Computed values

| Formula | Space group | Method | Near-Fermi-level density of states (DOS, window half-width ≈ 0.4 eV) [states/eV per atom] | Mixing energy relative to PdAu2Sn4 and NiAu2Sn4 in the R-3m structure [meV/atom] |
|---|---|---|---|---|
| NiPdAu4Sn8 | C2/m | r²SCAN | 0.399 | 1.124 |